- Ag2SrSnS4 (space group C2/m): PET-OMat-S (machine-learned potential) (remark: without LO-TO splitting) ω_max(Γ) 252 cm-1